Simulation summary

When the (112̄0) surface plane of IrRuSi₄ (space group R3̄m) (film thickness 7.6 Å) is calculated with optB88-vdW (remark: doubtful: it includes the strain energy of another functional's geometry), the surface formation energy is 1.46 J m-2.
We ran r²SCAN on the (0001) surface plane of quartz-type germania (film thickness 5.8 Å) (remark: doubtful: it includes the strain energy of another functional's geometry) and found that its surface formation energy is 1.86 J m-2.
When the (111) surface plane of L12 Pt₃Ag (space group Pm3̄m) (film thickness 6.8 Å) is calculated with PET-MAD-S 1.6 (machine-learned potential), the surface formation energy is 1.46 J m-2.
We ran r²SCAN+D3(BJ) on the (100) surface of Mg2SnSiN4 (space group I-4) (11.8 Å film) (remark: doubtful: it includes the strain energy of another functional's geometry) and found that its surface formation energy is 3.33 J m-2.